{"compound": "Zr2HfS6", "space_group": "P-3m1", "method": "MACE-MPA-0 (machine-learned potential)", "volume per atom [Å³ per atom]": 18.4}
{"compound": "Nb2TaVGe2", "space_group": "Immm", "method": "HSE06 hybrid DFT", "near-Fermi-level density of states (DOS, window half-width ≈ 0.2 eV) [states/eV per atom]": 0.446}
{"compound": "AlIrCo3Ti3", "space_group": "C222_1", "method": "EV93", "near-Fermi-level density of states (DOS, window half-width ≈ 0.4 eV) [states/eV per atom]": 0.578, "spin polarization around the Fermi energy [%]": 59.75, "max. atomic spin moment ms [μ_B]": 1.148}
{"compound": "Ag2Ni2CoRh", "space_group": "Cm", "method": "HISS", "near-Fermi-level density of states (DOS, window half-width ≈ 0.2 eV) [states/eV per atom]": 0.274, "spin polarization around the Fermi energy [%]": -14.44, "max. atomic spin moment ms [μ_B]": 2.047}
{"compound": "α-tin monosulfide", "space_group": "Pnma", "system": "-0.8% biaxial strain in the (001) plane", "method": "r2SCAN meta-GGA", "longest Sn bond length in the first coordination shell [Å]": 2.640, "ε⊥ (normal to the (001) plane) [%]": 1.141}
{"compound": "GaIn2P2As", "space_group": "Immm", "method": "PET-OMat-S (machine-learned potential)", "bulk modulus B [GPa]": 70}
{"compound": "Sn6CuAu3Ni2", "space_group": "P-31c", "method": "r2SCAN meta-GGA", "ΔEf [eV atom⁻¹]": -0.16}
{"compound": "SnGe3Se2Te2", "space_group": "R3m", "system": "-0.75% uniaxial strain along [1-100]", "method": "HSE06 hybrid DFT", "calculated minimum direct energy gap [eV]": 0.734}
{"compound": "Al2InZr", "space_group": "P4/mmm", "method": "HSE06 hybrid DFT", "bulk modulus B [GPa]": 98}
{"compound": "ZrPbN2", "space_group": "I-42d", "method": "r2SCAN meta-GGA", "volume per atom [Å³ per atom]": 18.6}
{"compound": "MgTaIr2", "space_group": "P4/mmm", "method": "vdW-DF", "volume per atom [Å³ per atom]": 16.5}
{"compound": "Ti3ZrHf4O4", "space_group": "Cm", "system": "+0.8% biaxial strain in the (010) plane", "method": "MACE-MPA-0 (machine-learned potential)", "volume per atom [Å³ per atom]": 14.5}